[r2SCAN] La3YCo2 (C2/m): lanthanum 5d occupation number per atom = 2.3, normalized first moment of the occupied La 5d projected density of states about EF = -1.59 eV, lanthanum 4f occupation number per atom = 0.2, normalized first moment of the occupied La 4f projected density of states about EF = -1.38 eV, yttrium 4d occupation number per atom = 1.9, normalized first moment of the occupied Y 4d projected density of states about EF = -1.49 eV
[r2SCAN] La6ZrO12 (R-3): lanthanum 5d occupation number per atom = 1.1, normalized first moment of the occupied La 5d projected density of states about EF = -1.98 eV, lanthanum 4f occupation number per atom = 0.2, normalized first moment of the occupied La 4f projected density of states about EF = -1.07 eV, zirconium 4d occupation number per atom = 1.7, normalized first moment of the occupied Zr 4d projected density of states about EF = -2.30 eV
[r2SCAN] CaIrPtGa2 (P4/nmm): iridium 5d occupation number per atom = 8.2, normalized first moment of the occupied Ir 5d projected density of states about EF = -2.42 eV, platinum 5d occupation number per atom = 9.1, normalized first moment of the occupied Pt 5d projected density of states about EF = -3.69 eV, gallium 4s occupation number per atom = 1.3, normalized first moment of the occupied Ga 4s projected density of states about EF = -6.94 eV
[r2SCAN+rVV10] sodium trichloromercurate (NaHgCl3) (Pnma): mercury 5d occupation number per atom = 9.9, Hg 5d-band center vs. VBM (occupied states) = -5.21 eV, chlorine 3p occupation number per atom = 5.6, Cl 3p-band center vs. VBM (occupied states) = -1.41 eV